First-principles data

an O vacancy near the interface of amorphous Al2O3 on amorphous InGaZnO4, 2.0 Å into the amorphous Al2O3 from interface 2, at a site bonded to 2 Al by r2SCAN (remark: one site in one model; not converged with the cell's size; a lower structure may be missing; the same calculation in HSE06 missed its lab check) => U_eff (q = +1) -1.80 eV
silicon dangling bond back-bonded to three silicon atoms near the interface of HfSiO4 with Si(001), 0.7 Å below the upper HfSiO4/Si(001) interface (interface 1), in the Si by TASK (remark: one site in one model; the same calculation in HSE06 failed its lab check) => U_eff (q = 0) 0.93 eV
nitrogen substituting for oxygen in amorphous gallium zinc oxide with Ga:Zn = 1:5, O site originally coordinated by four Zn atoms at 1.93, 1.95, 1.95 and 2.02 Å by HISS (remark: a learned potential made the glass; not checked against measurements, and a related check on crystals missed; a single hole may be bound too weakly; one site in one model) => effective electron–electron correlation energy U 0.49 eV
substitutional carbon on the silicon site in the vicinity of the polar-face 4H-SiC/SiO2 interface, in 4H-SiC at a depth of 1.4 Å from its C-face (000-1) interface with SiO2 (no. 2), 4 C in the site's first shell by HISS (remark: one site in one model; includes a wider rearrangement of the stack; the same calculation in HSE06 missed its lab check) => U_eff (q = +1) -1.24 eV, U_eff (q = -1) -0.04 eV
O interstitial in an amorphous In-Zn mixed oxide (In:Zn = 1:1 by moles of metal), at a site where it rests at charge 0 as a peroxide ion, with O bonded to In at 2.19 Å, In at 2.23 Å, In at 2.30 Å, and O bonded to Zn at 1.99 Å, In at 2.27 Å by HSE06 (remark: a learned potential made the glass; not checked against measurements, and a related check on crystals missed; a single hole may be bound too weakly; one site in one model; includes a lasting rearrangement of the glass) => effective electron–electron correlation energy U -0.84 eV
V_As centre in the near-interface region of Al2O3 on cation-terminated In0.5Ga0.5As(001), site bound to 2 Ga and 2 In in In0.5Ga0.5As, 4.8 Å from interface 2, where its lower cation-terminated (001) face meets Al2O3 by HISS (remark: one site in one model; the same calculation in HSE06 missed its lab check) => U_eff (q = +2) -0.62 eV
Si dangling bond with mixed Ge/O/Si backbonding near the interface of a HfO2/SiO2 stack on Si0.75Ge0.25(001) pseudomorphic to Si, 0.6 Å deep in Si0.75Ge0.25, from interface 1 at its top (001) face bordering SiO2 by TASK (remark: one site in one model; the same calculation in HSE06 failed its lab check on Si and SiC) => U_eff (q = 0) 1.04 eV
oxygen vacancy near the a-HfO2/a-InGaZn4O7 interface, site in the amorphous InGaZn4O7 film, 4.0 Å off interface 1, bonds to 1 indium and 3 zinc by r2SCAN (remark: one site in one model; a nearby site is lower; a lower state of another sort isn't counted; not converged with the cell's size; a lower structure may be missing; the same calculation in HSE06 missed its lab check) => U_eff (q = +1) -0.83 eV
interstitial O in amorphous In-Ga oxide (In:Ga = 1:1), at a site where it rests at charge 0 as a peroxide ion, with O bonded to In at 2.17 Å, In at 2.19 Å, and O bonded to Ga at 1.96 Å, Ga at 2.20 Å, In at 2.29 Å by HSE06 (remark: a learned potential made the glass; not checked against measurements, and a related check on crystals missed; a single hole may be bound too weakly; one site in one model) => effective electron–electron correlation energy U -1.06 eV
regular Si atom (as a self-trapping site) near the interface of monoclinic HfO2(001) on amorphous SiO2, 0.6 Å from interface 1 in a-SiO2, coordinated by 4 O by HSE06 (remark: one site in one model; includes a wider rearrangement of the stack; the carrier is trapped on other atoms nearby; this method missed its lab check) => U_eff (q = -1) -0.92 eV
substitutional nitrogen impurity (N_O) in amorphous In-Ga-Zn-O of composition In:Ga:Zn = 2:2:1, O site with Ga–O = 1.86 Å and In–O = 2.09, 2.23 Å before defect formation by HISS (remark: a learned potential made the glass; not checked against measurements, and a related check on crystals missed; a single hole may be bound too weakly; one site in one model; includes a lasting rearrangement of the glass) => effective electron–electron correlation energy U 0.84 eV
interstitial O in amorphous In-Ga-Zn oxide (In:Ga:Zn = 1:2:1), at a site where it rests at charge 0 as a peroxide ion, with O bonded to Ga at 1.91 Å, Zn at 1.94 Å, and O bonded to Ga at 1.87 Å by HISS (remark: a learned potential made the glass; not checked against measurements, and a related check on crystals missed; a single hole may be bound too weakly; one site in one model) => effective electron–electron correlation energy U -0.59 eV
peroxide-type STH defect (q = +2) in a-InGaZnO4, on atoms within a few Å of an O site at the top of the valence band, originally bonded to Zn at 1.97 Å, Ga at 1.99 Å, In at 2.13 Å, Zn at 2.16 Å by HSE06 (remark: a learned potential made the glass; not checked against measurements, and a related check on crystals missed; a single hole may be bound too weakly; one site in one model) => effective electron–electron correlation energy U -1.18 eV
N on O's site in amorphous In-Ga-Zn oxide (In:Ga:Zn = 2:1:2), at an O site originally bonded to Ga at 1.90 Å, Zn at 2.05 Å, Zn at 2.05 Å, Zn at 2.05 Å by HISS (remark: a learned potential made the glass; not checked against measurements, and a related check on crystals missed; a single hole may be bound too weakly; one site in one model) => effective electron–electron correlation energy U -1.20 eV
V_Si near the interface of a pseudomorphic Si0.5Ge0.5 epilayer on Si(001), in the Si0.5Ge0.5, 0.7 Å away from interface 1, site bonded to 2 germanium and 2 silicon atoms by HISS (remark: one site in one model; the same calculation in HSE06 missed its lab check) => U_eff (q = -1) 0.38 eV
single Si vacancy in the near-interface region of SiO2 on (110)-oriented Si, 1.0 Å into Si from interface 1, site bonded to 1 O and 3 Si by HSE06 (remark: one site in one model; includes a wider rearrangement of the stack; not converged with the cell's size; this method missed its lab check) => U_eff (q = +1) 0.22 eV